DFT results

Compound  Symmetry  Case  Theory  Formation energy [eV/atom]
cadmium beryllium sulfide CdBeS2  I-42d  -  r²SCAN  -0.98
LiGe2Te3  C2/m  -  r2SCAN+rVV10  -0.30
bismuth palladium oxide Bi2PdO4  P4/ncc  -  r²SCAN  -1.10
BCAO  P-3  -  r2SCAN+U  -1.81
Cu4SnGe  Cmcm  -  GGA-PBEsol  -0.02
lanthanum rhodium gold germanide LaRhAuGe2  P4/nmm  without spin polarization  r²SCAN  -0.83
KBaLaWO6  F-43m  -  r²SCAN  -2.90
KCuSe2  Pnma  -  rev-vdW-DF2  -0.54
Bi4As2Se3  P-3m1  -  r²SCAN  -0.22
CeMn4Al8 intermetallic  I4/mmm  -  r²SCAN  -0.35
orthorhombic perovskite CaVO3  -  -  r²SCAN  -3.02
AgInSeS  Cc  -  r2SCAN+rVV10  -0.53
Tb3GaO6  Cmc21  -  r²SCAN  -3.46
SrPb2SnTe4  P4/mmm  -  r2SCAN+rVV10  -0.81
Dy2GeBr2  P-3m1  -  r2SCAN+rVV10  -1.69
lead telluride Pb5Te6  C2/m  -  r2SCAN+rVV10  -0.33